DFT results

Calculations on Fe3CoPt3Ni5 intermetallic (space group Pmm2) (ε_biax = -2.25% in the (001) plane) with RPBE yield a theoretical band gap of 0.0 eV. Calculations on t-ZrO2 with GW (G₀W₀@PBEsol) yield a theoretical band gap of 5.6 eV. When it is measured, the band gap is 5.8 eV (tetragonal). With GW (G₀W₀@PBE), we obtain for ZnF2 (zinc fluoride) (space group Fm-3m) a theoretical band gap of 5.8 eV. Experimentally, ZnF2 (P42/mnm) has a band gap of 7.0 eV. Calculations on α-Li3N (ε_biax = +1% in the (0001) plane) with HSE06 yield a theoretical band gap of 1.9 eV. When unstrained Li3N (P6/mmm) is measured, the band gap is 2.2 eV (300 K). With WC, we obtain for CrGa4 intermetallic (space group Immm) (same cell size and shape as MoGa4) a theoretical band gap of 0.0 eV. Calculations on Ga2InN3 (gallium indium nitride) (space group P-3m1) (uniaxially strained by +2% along [11-20]) with HSE06@PBE yield a theoretical band gap of 1.1 eV. Calculations on NaLiTa2O6 (sodium lithium tantalum oxide) (space group R3) with HSE06@PBE yield a theoretical band gap of 6.4 eV. With HSEsol, we obtain for Pb2SnTiO6 (lead tin titanium oxide) (space group Pmm2) a theoretical band gap of 3.0 eV. With AM05, we obtain for ilmenite-type LiNbO3 (space group R-3) (pressurized to 12 GPa) a theoretical band gap of 3.7 eV. Experiment gives LiNbO3 (trigonal, R3c) at ambient pressure a band gap of 4.0 eV. With PBE, we obtain for a freestanding sheet of InGaSe2 (indium gallium selenide) (uniaxially strained by +3.2% along a shortest lattice vector) a theoretical band gap of 1.2 eV. With HSE06, we obtain for WMoSe6 (tungsten molybdenum selenide) (space group Amm2) a theoretical band gap of 0.0 eV. Calculations on SiSn (space group P6_3mc) with GW (G₀W₀@PBE) yield a theoretical band gap of 0.6 eV. With TPSS, we obtain for rhombohedral AlBiO3 a theoretical band gap of 2.9 eV. Calculations on CsTlCl3 (space group Fm-3m) with HSE06@PBE yield a theoretical band gap of 1.7 eV. In the lab, CsTlCl3 (double perovskite) shows a band gap of 2.5 eV (indirect). Calculations on Sr3CaSe4 (strontium calcium selenide) (space group Cmmm) with PBEsol yield a theoretical band gap of 2.1 eV. Calculations on Cu2H2OS (space group Pm) (+1.6% equibiaxial strain in (001), other strain components zero) with HSEsol yield a theoretical band gap of 1.3 eV.